crystal; symmetry; case; theory; remark; result
wurtzite aluminum nitride; No. 186; complex formed by an Y atom occupying an Al lattice site and a missing Al atom (Y_{Al}–v_{Al}), net spin 2 μB at charge -1 and 1 μB at charge -2, in a metastable form at charge -2; hybrid DFT (HSE06); -; "trap level Et − Ev (-/2-) 2.43 eV; trap depth Ec − Et (-/2-) 3.16 eV"
In atom dissolved interstitially in amorphous Al3O3N; -; mean over cells' lowest sites; PBEsol on r²SCAN geometries; "not checked against measurements; a learned potential made the glass; charge or spin leaves the guest in some cells; this method may prefer other sites; inside a band"; trap level Et − Ev (+/0) 3.15 eV
monoclinic YAl3N4; No. 8; Zr atom occupying an Al lattice site (Zr_{Al}), an ordered alloy, on the 2a site with 4 N neighbours at a mean 1.95 Å; DD-RSH-CAM; "less sure for a partly filled d or f shell; this method missed its lab check"; "trap level Et − Ev (+/0) 4.01 eV; trap depth Ec − Et (+/0) 0.26 eV"
Si2ON2; Cmc21; Zn on Si's site; hybrid DFT (HSE06); the host's gap may be too narrow; "trap level Et − Ev (0/-) 1.27 eV; trap depth Ec − Et (0/-) 5.33 eV; trap level Et − Ev (-/2-) 1.89 eV; trap depth Ec − Et (-/2-) 4.70 eV"
S-substitutional Au in freestanding ML 2H-MoS2; -; -; hybrid DFT (HSE06); such values missed their lab check; "trap level Et − Ev (+/0) 0.93 eV; trap depth Ec − Et (+/0) 1.29 eV; defect level ε(+1/0) with respect to the vacuum level -5.45 eV; trap level Et − Ev (0/-) 1.85 eV; trap depth Ec − Et (0/-) 0.37 eV; defect level ε(0/-1) with respect to the vacuum level -4.53 eV"
beta-silicon nitride; -; Fe interstitial (Fe_{i}), net spin 3 μB at charge +1 and 2 μB at charge 0; hybrid DFT (HSE06); -; "trap level Et − Ev (+/0) 4.70 eV; trap depth Ec − Et (+/0) 1.07 eV"
Nb_Zr in free-standing monolayer β-ZrNCl; -; -; r²SCAN+rVV10 + SOC; "a shallow level, mostly set by the cell's size; depends on the cell's size; such values missed their lab check"; "trap level Et − Ev (+/0) 1.82 eV; trap depth Ec − Et (+/0) 0.37 eV; defect level ε(+1/0) with respect to the vacuum level -5.13 eV"
Sb on In's site beside a vacancy of Se in free-standing monolayer InSe; -; -; r²SCAN+rVV10; such values missed their lab check; "trap level Et − Ev (0/-) 1.46 eV; trap depth Ec − Et (0/-) 0.61 eV; defect level ε(0/-1) with respect to the vacuum level -4.81 eV; trap level Et − Ev (-/2-) 2.19 eV; trap depth Ec − Et (-/2-) -0.12 eV; defect level ε(-1/-2) with respect to the vacuum level -4.08 eV"
zinc-blende SiGe; -; Si self-interstitial (Si_{i}), an ordered alloy, net spin 0 μB at charge +2 and 1 μB at charge +1; hybrid DFT (HSE06); "it has rearranged away from the named sites; one charge is never the lowest (negative U)"; "trap level Et − Ev (2+/+) 0.80 eV; trap depth Ec − Et (2+/+) 0.29 eV"
HfSiO4; I41/amd; Mo on Hf's site; r²SCAN with HSE06 band edges; "less sure for a partly filled d or f shell; an unsure finite-size correction; the carriers may be the host's own; a charge may not be stable; the host's gap may be too narrow"; "trap level Et − Ev (-/4-) 6.58 eV; trap depth Ec − Et (-/4-) 0.67 eV"
theta-aluminum oxide; -; complex formed by a F atom occupying an O lattice site and a missing Al atom (F_{O}–v_{Al}), in its lowest form at each charge; DFT (r2SCAN); not checked against measurements; "trap level Et − Ev (-/2-) 1.08 eV; ∂(ε(-1/-2) − E_VBM)/∂P 7 meV/GPa; pressure coefficient of EC − ε(-1/-2) 38 meV/GPa"
zinc-blende GaSb; F-43m; interstitial B; r²SCAN+rVV10 with HSE06 band edges; "an unsure finite-size correction; a lower state may be missing; the guest may have taken a host atom's site; spin-orbit coupling matters here, and is left out"; "trap level Et − Ev (+/-) 0.54 eV; trap depth Ec − Et (+/-) 0.34 eV"
nitrogen-on-oxygen substitutional defect in InGaZnO4 (amorphous, low density, 5.24 g/cm³); -; at an O site originally bonded to Ga at 1.86 Å, Ga at 1.90 Å, Zn at 2.03 Å, Zn at 2.27 Å; hybrid DFT (HSE06); "a learned potential made the glass; not checked against measurements, and a related check on crystals missed; one site in one model; includes a lasting rearrangement of the glass"; trap level Et − Ev (+/-) 1.04 eV
4H-silicon carbide; -; Ir interstitial (Ir_{i}), net spin 1 μB at charge +2 and 0 μB at charge +1, in a metastable form at charge +2; DD-r²SCAN; one charge is never the lowest (negative U); "trap level Et − Ev (2+/+) 0.45 eV; trap depth Ec − Et (2+/+) 3.05 eV"
tetragonal BTO; No. 99; Cr interstitial (Cr_{i}); r²SCAN with HSE06 band edges; "the perfect host is probably unstable at 0 K; a lower state may be missing; less sure for a partly filled d or f shell; the host's gap is unsure"; "trap level Et − Ev (3+/2+) 1.56 eV; trap depth Ec − Et (3+/2+) 1.75 eV"
monoclinic HfO2; P21/c; Re on Hf's site, net spin 0 μB at charge +3 and 1 μB at charge +2; HISS; this method missed its lab check; "trap level Et − Ev (3+/2+) 1.42 eV; trap depth Ec − Et (3+/2+) 5.15 eV"